crystal; theory; remark; adsorption energy relative to the free atom (negative = bound) [eV]
isolated Co adatom on Al(111) with 0.25 ML of Co substituted into the surface layer; GGA-PBEsol; "the same calculation in r2SCAN+rVV10 missed its lab check on metal adatoms; a lower site may have been missed; the adatom is metastable, as it's lower once it enters or rearranges the surface; the adatom is partly embedded, or the surface buckles under it; probably depends on the cell's size; the clean slab's structure differs between functionals; the added element's arrangement is assumed"; -6.837
single Au adatom on monolayer h-BN under 3% of biaxial tension; rev-vdW-DF2; the same calculation in r2SCAN+rVV10 missed its lab check on metal adatoms; -0.429
isolated Os adatom on Ni(111); r2SCAN+rVV10; this method missed its lab check on metal adatoms; -5.341
Cu/Cu(2 ML)/W(110) (single adatom, pseudomorphic film); r2SCAN+rVV10; "this method missed its lab check on metal adatoms; the adatom is partly embedded, or the surface buckles under it; the added element's arrangement is assumed"; -3.909
isolated P adatom on Os(0001); r2SCAN+rVV10; not checked against measurements; -5.849
a single H adatom on Zr(0001); RPBE; "not checked against measurements; the program warned about an electronic state; the slab's magnetism may be an artefact"; -3.236
isolated Zr adatom on Ag(111); r2SCAN+rVV10; this method missed its lab check on metal adatoms; -2.964
single Pt adatom on NH-covered TiN(111) (θ_NH = 1 ML, occupying the next N layer's sites); rev-vdW-DF2; "the same calculation in r2SCAN+rVV10 missed its lab check on metal adatoms; the adatom is metastable, as it's lower once it enters or rearranges the surface; it has partly or wholly broken a bond of the surface; an idealized termination"; -2.222
one nickel atom adsorbed on the bare (001) face of β-phase Mo2N; RPBE; the same calculation in r2SCAN+rVV10 missed its lab check on metal adatoms; -3.523
single palladium adatom supported on monolayer PtS2 in the 1T phase; r2SCAN+rVV10; this method missed its lab check on metal adatoms; -2.712
lone iridium adatom on monolayer MoSe2; HSE06+D3(BJ)//r2SCAN+rVV10; the same calculation in r2SCAN+rVV10 missed its lab check on metal adatoms; -2.852
Cr/graphene (single adatom); rev-vdW-DF2; the same calculation in r2SCAN+rVV10 missed its lab check on metal adatoms; -0.424
a single Ge adatom on Zn(0001); GGA-PBEsol; not checked against measurements; -3.146
a single Ti adatom on bare WC(0001), ending in W; r2SCAN+rVV10; this method missed its lab check on metal adatoms; -4.688
a single Pb adatom on Ir(100); r2SCAN+rVV10; this method missed its lab check on metal adatoms; -5.507
single vanadium adatom on a bare TaC(100) surface; r2SCAN+rVV10; this method missed its lab check on metal adatoms; -2.941
Zn/Zn(2 ML)/Cu(100) (single adatom, pseudomorphic film); GGA-PBEsol; "the same calculation in r2SCAN+rVV10 missed its lab check on metal adatoms; the adatom is metastable, as it's lower once it enters or rearranges the surface; the adatom is partly embedded, or the surface buckles under it; the added element's arrangement is assumed"; -1.356
isolated Fe adatom on Pt(100); GGA-PBEsol; the same calculation in r2SCAN+rVV10 missed its lab check on metal adatoms; -5.914
Pt/m-HfO2(-111) (single adatom, clean surface); HSE06+D3(BJ)//r2SCAN+rVV10; "the same calculation in r2SCAN+rVV10 missed its lab check on metal adatoms; the adatom is metastable, as it's lower once it enters or rearranges the surface"; -2.840
a single Ir adatom on Ti(0001) under 3% of biaxial compression; GGA-PBEsol; "the same calculation in r2SCAN+rVV10 missed its lab check on metal adatoms; a lower site may have been missed; the program warned about an electronic state; the clean slab's structure differs between functionals"; -9.328